the gas-phase reaction Mo(O)HCl2 → MoOCl + HCl by r2SCAN-D4//PBE0-D3(BJ) (remark: not checked against measurements; the saddle lies below the separated products; the products need a change of spin) -> single-step enthalpy barrier at 298 K 242.7 kJ mol⁻¹
the gas-phase ion-pair formation e⁻ + GeCl2(NCMe) → GeCl(NCMe)⁺ + Cl⁻ + e⁻, NCMe: acetonitrile by ωB97M-V//ωB97X-D3(BJ) (remark: not checked against measurements) -> thermochemical reaction threshold ΔE(0 K) 6.44 eV
fcc-Cu(111)/melt-quenched-Ta₂ON/fcc-Cu(111) stack with a barrier of about 10 Å, the lowest in energy of 3 small samples, listed from the bottom up, close-packed rows parallel, the two leads twinned by r2SCAN + Landauer transport (remark: this method missed its lab check on sharp joins of pure metals; a learned potential made the glass) -> specific resistance 4.70 fΩ m², electron reflection coefficient R (mean) 84.0 %, specific Landauer conductance (per unit area) 0.1788 ×10¹⁵ S/m²
gas-phase protolysis Rh(CH2CHCHCH2)Cp + N2H4 → Rh(CH2CHCHCH2)(NH2NH) + CpH by PW6B95-D3(BJ)//ωB97X-D3(BJ) (remark: the same calculation in ωB97M-V missed its lab check on transition metals' reaction enthalpies) -> ΔH_rxn at 298 K 143.3 kJ mol⁻¹
amorphous In-Ga oxide (In:Ga = 3:1), O atom (bonded to 4 In; 3.74 Å from the defect) at interstitial H (charge -1; as H on metal; nearest metals Ga at 1.7 Å, In at 1.7 Å, Ga at 2.6 Å, In at 2.9 Å and In at 3.4 Å) by DFT-r2SCAN (remark: not checked against measurements; a learned potential made the glass; usually not the lowest form at this charge; includes a lasting rearrangement of the glass; without the cell's charged background, about 0.2 eV higher per unit of positive charge; with the core hole its sign may differ) -> O 1s binding energy shift without final-state effects, relative to the O average in the defect-free film 0.43 eV, initial-state contribution to the O 1s binding energy shift, referenced to the same atom with no defect present 0.17 eV
initially clean amorphous HfO₂ after adsorption of 5.0 HF/nm², 1.20 nm² cell by r2SCAN+rVV10 (remark: a rebuilt layer, which a real surface needn't reach; one patch of a glass that a learned potential made) -> vacuum level shift relative to the unmodified surface, referenced to the electrostatic potential deep in the slab -0.04 eV
α-cristobalite SiO₂(101) slab bearing 4.9 single silanols (≡Si-OH) per square nanometer of surface, band of the skeletal bend at C bonded to Mo and O (mixed with the skeletal bend at Mo bonded to five C and O; the highest in wavenumber of 4 such; 2 modes per cell) at the reacting site after the step Mo(CO)6 → Mo(CO)5* + CO, 1.6 nm² cell by rev-vdW-DF2 (remark: such values missed their lab check in r2SCAN+rVV10; the product may have lower forms) -> harmonic freq. (intensity-weighted avg.) 591 cm⁻¹
fluorine-on-oxygen substitutional defect in InGaZnO₄ (amorphous, low density, 5.24 g/cm³), at an O site originally bonded to Ga at 1.86 Å, Ga at 1.88 Å, Zn at 2.04 Å by HSE06 (relaxed in HSE06) (remark: a learned potential made the glass; not checked against measurements; one site in one model) -> ΔE for filling V_O with ½F₂ (q = 0 → +1, E_F = E_CBM, negative if favorable) -4.69 eV, ΔE for filling V_O with ½F₂ (q = +2 → +1, E_F = E_CBM, negative if favorable) -4.31 eV